Computed values

Task: estimate the r2SCAN meta-GGA result for the (0 0 1) surface plane of Ruddlesden-Popper O4Sr2Zr.
Answer: ionization energy 4.44 eV

Q: What does HSE06 hybrid DFT give for In4S6Se2Sn (space group Cm)?
A: The calculated bandgap energy is 1.13 eV.

Q: What does r2SCAN meta-GGA give for NiPt6Zn2 (space group I4/mmm) (remark: the magnetic order is undecided)?
A: The net magnetization is 0.20 μ_B/atom.

Task: estimate the r2SCAN meta-GGA result for La4O7Se3Si2 (space group I4_1/amd).
Answer: G 47 GPa and Young modulus 123 GPa

Q: What does r2SCAN meta-GGA give for Ga3O6Sc (space group R3)?
A: The heat of formation is -2.48 eV atom⁻¹.

Task: estimate the HSEsol result for GaMg9Se12Zn2 (space group Cm).
Answer: heat of formation -1.20 eV atom⁻¹

Q: What does r2SCAN meta-GGA give for CuIr2Pt2 (space group P-3m1)?
A: The B0 is 281 GPa.

Q: What does r2SCAN meta-GGA give for Hf2N3Tl (space group P-3m1)?
A: The mass density is 11.61 g cm⁻³, the ΔE vs. competing phases is 111 meV per atom and the cohesion energy is 6.21 eV atom⁻¹.

Task: estimate the the study of doping limits (r²SCAN+rVV10, against HSE06's band edges) result for ordered CdTe0.5Se0.5 (space group P3m1).
Answer: p-type pinning energy relative to the VBM -0.43 eV and CBM energy minus n-type Fermi-level pinning energy -0.75 eV

Task: estimate the r²SCAN+rVV10 result for CrKP (space group P4/nmm) (spin-restricted).
Answer: V/N 24.5 Å³ per atom

Q: What does r2SCAN meta-GGA give for a neutral O vacancy in BeIn2SiO6 (space group C2)?
A: The M_tot(with vacancy) − M_tot(pristine) is 0.00 Bohr magnetons.

Q: What does r²SCAN0 give for Cs15AgCa16I16Br32 (space group Cm)?
A: The V/N is 39.4 Å³ per atom.

Task: estimate the r2SCAN meta-GGA result for W2ReSi6 (space group Fmmm).
Answer: B0 237 GPa

Q: What does r2SCAN meta-GGA give for the (1 1 0) surface plane of grossular (Al2Ca3O12Si3) (remark: may be polar)?
A: The E_surf is 2.28 J/m^2.

Task: estimate the r2SCAN meta-GGA result for the (11-21) surface plane of B8Be6Mo6W (space group P6_3/m).
Answer: E_surf 2.56 J/m^2

Task: estimate the DFT (PBEsol) result for Pd9Si2Zn9 (space group P2_1/c).
Answer: heat of formation -0.50 eV atom⁻¹

Task: estimate the r2SCAN meta-GGA result for the (0 0 1) surface plane of Fe2Pd5Pt2 (space group C2/m).
Answer: E_surf 1.64 J/m^2

Q: What does r2SCAN meta-GGA give for AuGe11Sc16 (space group P-4)?
A: The V/N is 20.2 Å³ per atom.

Task: estimate the r2SCAN meta-GGA result for As10Fe17MoNi (space group P2).
Answer: V/N 14.2 Å³ per atom

Task: estimate the HSE06 hybrid DFT result for nickelous sulfate (NiSO4) (space group Cmcm).
Answer: calculated minimum direct band gap 5.28 eV

Task: estimate the r²SCAN, for its lowest face result for BiScTe3 (space group R3m).
Answer: surface energy γ 0.07 J/m^2

Q: What does HSE06 hybrid DFT give for Mg2O10Ti3Zn2 (space group C2/c)?
A: The calculated minimum direct band gap is 4.56 eV, the mass density is 4.31 g cm⁻³ and the ΔE vs. competing phases is 31 meV per atom.

Task: estimate the r²SCAN+rVV10 result for Al5LiSb4Te2 (space group Cm).
Answer: heat of formation -0.39 eV atom⁻¹

Task: estimate the the study of adsorption in HSE06+D4 (starting from r²SCAN's structures) result for the (11-26) surface of HgTiO3 (space group R-3c) (slab: large).
Answer: E_ads of OH (HSE06+D4) 1.66 eV